Simulation summary

Y3Tl [Pm-3m], +1.5% biaxial strain in the (111) plane
functional: HSE06
calculated band gap: 0.00 eV

Nb5Pb [Cmmm]
functional: OFR2
calculated band gap: 0.00 eV

V3B2 [P4/mbm], -1.6% biaxial strain in the (001) plane
functional: LDA
calculated band gap: 0.00 eV
measured: unstrained V3B2 (P4/mbm): band gap 0 eV (metallic, no gap)

Fe₆GaCd [P4/mmm], on the lattice of Fe6GaIn
functional: r2SCAN+SOC
calculated band gap: 0.00 eV

Y₄Pt₃Ga [Pmm2], +2% biaxial strain in the (001) plane
functional: r2SCAN
calculated band gap: 0.00 eV

ordered Zr₀.₅Ti₀.₅Pd [P4/mmm], -1% biaxial strain in the (001) plane
functional: HSE03
calculated band gap: 0.00 eV

Cs₂CaSnO₄ [P-1], P2/m order
functional: HSE12s
calculated band gap: 3.92 eV

BaCaSr2Zn2Bi4 [Cm]
functional: HSE06
calculated band gap: 0.28 eV

Sn₃Hf₃C₄Ge₂ [P3m1], at 1 GPa
functional: mBEEF
calculated band gap: 0.00 eV

AgAlGeS₄ [C2]
functional: HSE06
calculated band gap: 2.62 eV

NdNbO₄ [I4₁/a]
functional: HSE06
calculated band gap: 5.34 eV

Sb₆WO₁₂ [R-3]
functional: HSE06
calculated band gap: 3.69 eV

Mn₅Co [Pmmm]
functional: TPSS
calculated band gap: 0.00 eV

Pt₃AgCu₄In₄ [P3m1], on the lattice of Ni3AgCu4In4
functional: r2SCAN
calculated band gap: 0.00 eV

Zn4SeTe2S [Cm]
functional: r2SCAN
calculated band gap: 1.39 eV

PbCo₂F₆ [P-31m]
functional: HSE06
calculated band gap: 4.90 eV

C₁₈H₁₆S₂ [P2₁/c]
functional: HSE06+D3(BJ)
calculated band gap: 3.47 eV

V4AgAuS8 [Cm], at 4.5 GPa
functional: r2SCAN
calculated band gap: 0.00 eV

cubic perovskite SrVO₃, +1.5% uniaxial strain along [110]
functional: rSCAN
calculated band gap: 0.00 eV

ScGaTa2O8 [Cm]
functional: PBEsol
calculated band gap: 3.72 eV

Ca₈Pd₅AuZn₂ [Fmm2], Fmm2 order with 50% unlike pairs
functional: r2SCAN
calculated band gap: 0.00 eV

Sn₃SeTe₂ [C2/c], on the lattice of Pb3SeTe2
functional: HSE06
calculated band gap: 0.32 eV

FeNi₅ [C2/m]
functional: r2SCAN
calculated band gap: 0.00 eV

MoCo3Si4 [R3]
functional: HISS
calculated band gap: 0.00 eV

Y₂N₃ [P-3m1]
functional: r2SCAN
calculated band gap: 0.00 eV

TiTaS₂Se₂ [C2/m]
functional: LDA
calculated band gap: 0.00 eV

Zr₆GeBi₂ [P-6]
functional: r2SCAN
calculated band gap: 0.00 eV

SeO3 [P6322]
functional: TASK
calculated band gap: 0.00 eV

ZrTiCoIn [P4mm]
functional: PBEsol
calculated band gap: 0.00 eV

Ir₅Cu [P4/mmm], on the lattice of Ni5Cu
functional: LDA
calculated band gap: 0.00 eV

H₈TiP₂F₆ [P-3m1]
functional: HSE06+D3
calculated band gap: 7.14 eV

Ta2WS2Se4 [P3m1]
functional: OFR2
calculated band gap: 0.00 eV